Cu2MgO4 (I4_1/a) by DFT-r2SCAN => density of states effective mass for electrons 2.3 m_e, 300 K effective density of conduction-band states NC 8.5e+19 cm⁻³, gap to the next-higher conduction band 0.80 eV, valence-band hole effective mass 5.1 m_e, effective hole mass for density of states calculations 11 m_e, VB effective density of states at 300 K 9.4e+20 cm⁻³
C12H6Br2Cu2FeN8 (C2/c) by r2SCAN+rVV10 => density of states effective mass for electrons 3.7 m_e, 300 K effective density of conduction-band states NC 1.8e+20 cm⁻³, gap to the next-higher conduction band 0.00 eV, valence-band hole effective mass 3.7 m_e, effective hole mass for density of states calculations 4.9 m_e, VB effective density of states at 300 K 2.7e+20 cm⁻³